Computed values

Task: estimate the r2SCAN result for orthorhombic Na5AmO4 [Immm, #71].
Answer: site-projected magnetic moment of Am 5.43 Bohr magnetons

Q: What does r2SCAN+U give for trigonal SrCaVF6 [P-31c, #163]?
A: The site-projected magnetic moment of V is 2.28 Bohr magnetons.

Q: What does r2SCAN give for Zr4Cu3Zn [P4/mmm]?
A: The site-projected magnetic moment of Zr is 0.36 Bohr magnetons.

Task: estimate the r2SCAN result for tetragonal BaLa [P4/nmm, #129].
Answer: site-projected magnetic moment of Ba -0.15 Bohr magnetons and site-projected magnetic moment of La 0.16 Bohr magnetons

Q: What does r2SCAN give for monoclinic VFe2Pt2 [C2/m, #12]?
A: The site-projected magnetic moment of V is -1.79 Bohr magnetons, the site-projected magnetic moment of Fe is 3.15 Bohr magnetons and the site-projected magnetic moment of Pt is 0.23 Bohr magnetons.

Task: estimate the r2SCAN result for orthorhombic CsMnHfS3 [Cmcm, #63].
Answer: site-projected magnetic moment of Mn 3.70 Bohr magnetons and site-projected magnetic moment of Hf -0.19 Bohr magnetons

Task: estimate the r2SCAN result for orthorhombic Ni2Pd [Pnma, #62].
Answer: site-projected magnetic moment of Pd 0.24 Bohr magnetons

Task: estimate the r2SCAN result for cubic Fe3As [Pm-3m, #221].
Answer: site-projected magnetic moment of Fe 2.92 Bohr magnetons

Q: What does r2SCAN+rVV10 give for Tl2PbPuCl8 [P2/m]?
A: The site-projected magnetic moment of Pu is 3.86 Bohr magnetons.

Task: estimate the r2SCAN+U+rVV10 result for monoclinic BiCrBr6 [C2, #5].
Answer: site-projected magnetic moment of Cr 2.90 Bohr magnetons

Q: What does r2SCAN give for trigonal SnV2O6 [P-31m, #162]?
A: The site-projected magnetic moment of V is 0.77 Bohr magnetons.

Q: What does r2SCAN give for type IV KGdP4O12?
A: The site-projected magnetic moment of Gd is 6.88 Bohr magnetons.